crystal & space group & system & functional & result \\
\hline
NbW$_2$MoS$_8$ (niobium tungsten molybdenum sulfide) & Pmm2, no. 25 & -2% isotropic strain within the (010) plane & PBE+D3(BJ) & first-shell Mo bond distance (max.) 2.401 Å; strain component in the direction normal to (010) 0.584 % \\
CdHgSbF & P$\bar{6}$m2, no. 187 & in the CdHgAsF lattice & PBE+D3 & density of electronic states g(E) within roughly 0.2 eV on either side of the Fermi level 0.156 states/eV per atom; mean magnitude of the group velocity on the Fermi surface 7.232 10⁵ m/s \\